According to rev-vdW-DF2, phosphorus substituting for selenium (site 2 of 4) in monoclinic Hf3ZrSe8 (space group P2/m, no. 10) (1 out of 16) has a substitution energy of 1.75 eV. According to DFT (PBEsol), zinc substituting for aluminum (site 1 of 3) in rhombohedral GaAl3O6 (space group R3, no. 146) (1 out of 12) has a substitution energy of 6.11 eV. At the r2SCAN+D3(BJ)-ATM level, Cd substituting for Mg in MgCuAl2 (space group Cmcm) (1 in 12) (remark: doubtful: it includes the strain energy of another functional's geometry) shows a substitution energy of 0.71 eV. According to DFT (PBEsol), germanium substituting for aluminum (site 1 of 3) in rhombohedral InAl3O6 (space group R3, no. 146) (1 out of 12) has a substitution energy of 5.71 eV. At the SCAN level, boron substituting for germanium (next to 1 Ge and 3 Si) in hexagonal Ge3Si (space group P63mc, no. 186) (doped at 1 in 24, biaxially strained by -1.6% in the (0001) plane) (remark: doubtful: it includes the strain energy of another functional's geometry) shows a substitution energy of 0.74 eV. According to PET-OMAD-S (machine-learned potential), Sn substituting for As in PdAs2 (space group Pa-3) (1 in 16) has a substitution energy of 0.34 eV. At the PET-OMAD-S (machine-learned potential) level, indium substituting for tungsten in orthorhombic HfWO4 (space group Cmmm, no. 65) (1 out of 4) shows a substitution energy of -1.46 eV. At the PBE+D3 level, tellurium substituting for antimony in monoclinic Al5As3Sb2 (space group C2, no. 5) (1 out of 6) (remark: doubtful: it includes the strain energy of another functional's geometry) shows a substitution energy of 0.22 eV. At the DFT (PBEsol) level, fluorine substituting for oxygen (6-fold site) in tetragonal BaSrTi2O6 (space group I4mm, no. 107) (1 out of 18) shows a substitution energy of -0.63 eV. At the SevenNet-0 (machine-learned potential) level, oxygen substituting for nitrogen (next to 2 Ga and 2 In) in monoclinic In2GaN2As (space group C2, no. 5) (1 out of 10) shows a substitution energy of -2.76 eV. According to DFT (PBE), copper substituting for platinum in hexagonal BaPtSb (space group P-6m2, no. 187) (1 out of 8) has a substitution energy of 0.68 eV. According to PET-OMat-S (machine-learned potential), a zinc substitutional in black As (1 out of 24) (remark: doubtful: it includes the strain energy of another functional's geometry) has a substitution energy of 0.58 eV.